When MgAl2O4 (Imma) is calculated with HSE, the magnetization M is 0.0 μB per atom. We ran HSE on As12Ga23P11Si2 (P3m1) and found that its heat of formation is -0.4 eV/atom. We ran r²SCAN on a (11-22)-oriented Si3Y5 surface (P6_3/mcm) and found that its E_surf is 1.2 J/m2. We ran r²SCAN on the (010) surface of InGa2N3 (Cmc21) and found that its E_surf is 1.7 J/m2. We ran r²SCAN on a H interstitial defect (H(i)) in CaGa4 (C2/m) and found that its change in total magnetization of the cell upon insertion of one H atom is 0.00 Bohr magnetons. We ran r²SCAN+U on a neutral missing O atom (v(O)) in AlNiO4Sc (P4_122) and found that its total magnetic moment change ΔM upon vacancy formation is 0.00 Bohr magnetons. We ran r²SCAN on zinc-blende AsGa and found that its magnetization M is 0.0 μB per atom. We ran HSE on SrCa3N2F2 (P-4m2) and found that its computed band gap is 2.1 eV. When Zr(TeO3)2 (P21/c) is calculated with HSE, the computed band gap is 4.5 eV. When BiNaSe2 (R-3m) is calculated with an optimally tuned hybrid with spin-orbit coupling, the computed band gap is 1.2 eV. When a (22-43)-oriented C40 NbSi2 surface (P6_222) is calculated with r²SCAN, the E_surf is 2.2 J/m2. When CsMg4SbTe3 (P-3m1) is calculated with optB86b-vdW, the heat of formation is -0.8 eV/atom. We ran r²SCAN on C4Sc4Ta (C2/m) (remark: the magnetic order is undecided) and found that its magnetization M is 0.1 μB per atom. When Ru3Sc4Sn (P4/mmm) is calculated with GGA-PBEsol, the calculated density is 7.25 g/cc, the signed distance to the hull of all other phases (positive above) is 36 meV/atom and the total density of states (TDOS) at EF is 0.62 per eV per atom. We ran r²SCAN on VZn (Cmme) and found that its calculated density is 7.16 g/cc, its signed distance to the hull of all other phases (positive above) is 22 meV/atom, its cohesive energy of the solid is 3.14 eV/atom and its total density of states (TDOS) at EF is 0.49 per eV per atom. When B2O6Sr3 (R-3c) is calculated with r²SCAN, the STH binding energy is 0.75 eV and the single-particle level of the hole polaron measured from the VBM is 2.13 eV. When BCo4La (P6/mmm) is calculated with r²SCAN, the heat of formation is -0.1 eV/atom. We ran r²SCAN on Sc2Hf5NbN8 (P-3m1) and found that its magnetization M is 0.0 μB per atom. When Sr2MgTeO6 (R-3) is calculated with r²SCAN, the ionisation energy of a hydrogen-like donor is 44.2 meV, the effective donor Bohr radius aD is 11.2 Å and the ε_static (point-charge screening) is 14.6. When Hf5Ni21Pt5Te10 (I4) is calculated with r²SCAN, the heat of formation is -0.3 eV/atom. When O4SnV2 (P1) is calculated with r²SCAN, the incompressibility is 29 GPa. We ran RPBE on the (112) surface of Co4AlB4 (Immm) and found that its ΔE_H (RPBE) is -0.25 eV, its ΔE_S (RPBE) is -1.28 eV and its hydrogen adsorption energy minus sulfur adsorption energy calculated with the RPBE functional is 1.03 eV. When MgO6Sm2Zr (P2_1/c) is calculated with HSE, the calculated density is 6.76 g/cc and the signed distance to the hull of all other phases (positive above) is 26 meV/atom. When NbPd (Pnma) is calculated with DFT-LDA, the atomic volume is 16 Å^3/atom. When BaCoGeO (P4/nmm) is calculated with r²SCAN+rVV10, the atomic volume is 17 Å^3/atom. We ran r²SCAN+rVV10 on the (10-1) surface of CsZn4Ga5Se12 (P1) and found that its E_surf is 0.6 J/m2. We ran r²SCAN+rVV10 on V3O7 (C2/c) and found that its modulus of rigidity (G) is 81 GPa and its modulus of elasticity in tension is 206 GPa. When O5Sc2Ti (P1) is calculated with r²SCAN, the atomic volume is 12 Å^3/atom. We ran r²SCAN on chalcopyrite GeMgP2 and found that its modulus of rigidity (G) is 35 GPa and its modulus of elasticity in tension is 91 GPa. When Ba4Cu5Ag (Amm2) is calculated with r²SCAN, the calculated density is 5.40 g/cc, the signed distance to the hull of all other phases (positive above) is 54 meV/atom, the cohesive energy of the solid is 3.07 eV/atom and the total density of states (TDOS) at EF is 0.65 per eV per atom. We ran HSE on Mg2MnN2 (Ibam) and found that its computed smallest direct band-gap energy Eg,dir is 1.58 eV. We ran r²SCAN on AcCo2Si2 (Pnma) and found that its heat of formation is -0.5 eV/atom.